Computed values

| Compound | Space group | Method | Result |
|---|---|---|---|
| zirconium oxide Zr2O | P312 | r²SCAN | calculated density 6.85 g/cm³; decomposition energy ΔEd (compound minus competing phases) 28 meV atom⁻¹; atomization energy per atom 6.70 eV per atom; total density of states (TDOS) at EF 0.39 per eV per atom |
| potassium sodium indium telluride KNaIn2Te4 | I422 | r²SCAN | calculated density 4.96 g/cm³; atomization energy per atom 2.79 eV per atom |
| BaBiO2Cl | Cmmm | r2SCAN+rVV10 | calculated density 6.26 g/cm³; decomposition energy ΔEd (compound minus competing phases) 44 meV atom⁻¹; atomization energy per atom 4.62 eV per atom |
| thallium cadmium telluride Tl2Cd2Te3 | Cmc21 | r²SCAN | calculated density 6.51 g/cm³; decomposition energy ΔEd (compound minus competing phases) 70 meV atom⁻¹; atomization energy per atom 2.28 eV per atom |